Calculations on SiO(SO$_{3}$) (space group #33) (gap: G0W0) with the Bethe-Salpeter equation (on r2SCAN's bands) yield a BSE-calculated electron–hole binding energy of the lowest-lying spin-singlet exciton of 2.817 eV, an energy offset ΔE of the lowest optically bright exciton from the lowest singlet state of 0.000 meV, an E(first non-dark singlet) − E(S$_{1}$) of 0.000 meV, a total oscillator strength f$_{tot}$ of the first bright exciton of 1.38 per nm³, a polarization-maximized oscillator strength of the lowest bright excitonic transition of 4.1 per nm³ and a ΔE$_{ST}$ of 1162.8 meV.